Computed values

- a-InGaZnO4 model prepared by cooling at 3 K/ps, Ga atom (bonded to 5 O; to 4 O without the defect; 2.77 Å from the defect) at interstitial H (charge -1; as a hydroxyl; nearest metals Ga at 2.2 Å, In at 2.5 Å, Zn at 2.6 Å, Ga at 2.7 Å and Ga at 2.8 Å): HSE06 on r2SCAN geometries (remark: such values missed their lab check; a learned potential made the glass; it may ionize in a larger cell; metals trap two of the electrons, and in HSE06 such forms are almost never as stable as charge +1; includes a lasting rearrangement of the glass; the sign means little, as η is near 1) quadrupole coupling C_Q of ⁷¹Ga 21.9 MHz